Computed values

* ZrV2GaN (Cmcm): vdW-DF-cx (remark: doubtful: it includes the strain energy of another functional's geometry) formation enthalpy -0.9 eV/atom